- Zn2Zr4O in C2/m, No. 12: r²SCAN E_form -1.02 eV per atom
- Os2CoB2 in P4/mbm, No. 127, (211) face: r²SCAN surface energy γ 2.51 J m⁻²
- Co11Mn4Ge5 in R-3m, No. 166: r²SCAN ρ 8.87 g/cc, decomposition energy ΔEd (compound minus competing phases) 3 meV per atom, cohesive energy of the solid 4.44 eV per atom, D(EF) 0.37 per eV per atom
- SrCu4Al2 in I4/mcm, (100) surface: r²SCAN r2SCAN molecular adsorption energy of CH4 -0.18 eV
- Tl2Ba2Ca3Cu4O12 in I4/mmm: r2SCAN+rVV10 K0 113 GPa
- Zr48Si15As in P1, No. 1: r²SCAN shear modulus 60 GPa, elastic modulus (E) 153 GPa
- ZrSc3N4 in Cmmm, No. 65, (201) face: r²SCAN (remark: on (201), next to N and Zr) r2SCAN activation energy for dissociation of adsorbed H2 0.60 eV, dissociative adsorption barrier of gas-phase H2 (r2SCAN) 0.501 eV, r2SCAN energy of H2 fragments coadsorbed on neighboring sites 0.25 eV, r²SCAN transition state energy for dissociative chemisorption of H2 0.50 eV
- TaSc3N4 in P63/mmc, No. 194: r²SCAN E_form -2.02 eV per atom
- RhTe7Se32 in P1, (100) surface: r2SCAN+rVV10 surface energy γ 0.15 J m⁻²
- Zn8TaZr3 in R3m, No. 160: r²SCAN E_form -0.29 eV per atom
- Fe3TmSi2 in P6/mmm, No. 191: r²SCAN shear modulus 96 GPa, elastic modulus (E) 236 GPa
- As8Te3S9 in P-1, (001) surface: r2SCAN+rVV10 ionisation potential from a semi-local functional 5.16 eV, CBM depth below vacuum (semi-local functional) 4.53 eV
- Lu3Si4 in Cmcm, No. 63: r2SCAN+rVV10 average volume per atom 18.7 Å^3/atom
- ThRu2B2 in Fddd, (110) surface: GGA-PBEsol surface energy γ 2.12 J m⁻²
- A-type Y2O3 in P-3m1: r²SCAN shear modulus 52 GPa, elastic modulus (E) 140 GPa [observed: Y2O3 (Ia-3): Young's modulus = 180 GPa (ceramic, 298 K, extrapolated to zero porosity); Y2O3 (cubic, Ia-3): shear modulus = 65.5 GPa (polycrystal, 298 K, resonance)]
- O-AlNbTi2, (010) face: r²SCAN surface energy γ 2.19 J m⁻²
- Na15Ge4 in I-43d, (110) surface: r²SCAN r2SCAN molecular adsorption energy of NH3 -0.61 eV
- IrMoTi2 in Fm-3m, No. 225, (210) face: r2SCAN+rVV10 surface energy γ 3.22 J m⁻²
- W7IrSe16 in Amm2, No. 38: r2SCAN+rVV10 ρ 9.13 g/cc, decomposition energy ΔEd (compound minus competing phases) 100 meV per atom, cohesive energy of the solid 5.06 eV per atom, D(EF) 0.12 per eV per atom
- G-phase Ni16Hf6Ge7: r²SCAN E_form -0.60 eV per atom
- Sc3AlO6 in Ia-3: r2SCAN+rVV10 E_form -3.72 eV per atom
- Al4CdAs4Se in R3m, No. 160: r²SCAN electronic contribution to the dielectric constant from r2SCAN 7.94
- Sr5Sb2O2 in Ima2, No. 46: r2SCAN+rVV10 magnetic moment 0.00 μ_B/atom
- Ca5Ge3O11 in P-1, No. 2, (100) face: r2SCAN+rVV10 surface energy γ 0.99 J m⁻²